Computed values

## Gd$_2$ZrO$_5$ in P2$_1$/c
r²SCAN results
remark: the magnetic order is undecided
magnetization M: 0.0 μB per atom